Simulation summary

Formula, Space group, System, Theory, Average DOS within approximately ±0.4 eV of the Fermi level [states/eV per atom]
VCrW6, Pmmm, superlattice with 1/1 periodicity, PBEsol, 0.498
TiCoB3, Cmcm, -, r2SCAN, 0.246
ordered Ta1.5Nb1.5Te, R-3, superlattice with 2/2 periodicity, HSE06, 0.420
Y4Zn2MgAl, P4/mmm, 2 + 2 superlattice, mBEEF, 0.695